HISS run on As dangling bond (backed by two Ga and one In) with added OH near the interface of Al2O3 on In0.5Ga0.5As(110), 1.0 Å into In₀.₅Ga₀.₅As from interface 2, the lower-side (110) In₀.₅Ga₀.₅As–Al₂O₃ interface (remark: one site in one model; one charge is only metastable; a lower structure may be missing; the passivant also bonds to other atoms; the same calculation in HSE06 missed its lab check) finished: thermodynamic charge transition level ε(0/-1) referenced to the In₀.₅Ga₀.₅As valence band maximum = 1.51 eV, thermodynamic charge transition level ε(0/-2) referenced to the In₀.₅Ga₀.₅As valence band maximum = 1.47 eV, thermodynamic charge transition level ε(-1/-2) referenced to the In₀.₅Ga₀.₅As valence band maximum = 1.43 eV